Simulation summary

| Crystal | Space group | System | Theory | Remark | Result |
|---|---|---|---|---|---|
| cubic yttrium oxide | - | diffusion of the Ga_{Y}-V_{Y} complex, path: the lowest for long-range travel, charge -3 | HSE06 | not checked against measurements | migration energy barrier 2.25 eV |
| diffusion of the pair of substitutional Sn and a vacancy on Ni sites along the (110) twin boundary in MnP-type NiSi | - | - | PBEsol | not checked against measurements; the defect's lowest form includes an antisite, and might come apart; a path might leave an antisite behind | barrier height for diffusive migration along [001] 2.34 eV; barrier height for diffusive migration along [1-10] 2.34 eV; lowest-direction migration energy relative to bulk -0.11 eV; migration barrier in the easiest direction minus the bulk's, plus the segregation energy -1.19 eV |
| tetragonal Ru2Al3 | I4/mmm | vacancy-mediated Na diffusion, on Ru's site, paired with a vacancy of Ru | r2SCAN | not checked against measurements; an upper bound; activation energies built on it missed their lab check | migration barrier within the (001) plane 3.48 eV; E_m (3D), upper bound 6.79 eV; energy of the highest solute–vacancy exchange transition state above the lowest-energy solute–vacancy pair 1.69 eV |
| cubic NbC (niobium carbide) | Fm-3m | Os_{i} diffusion | PBEsol on r2SCAN geometries | not checked against measurements; the ideal crystal is unstable in this method | migration barrier in all three dimensions 1.16 eV; formation energy of the highest transition state for Os migration, referenced to bulk Os 10.28 eV |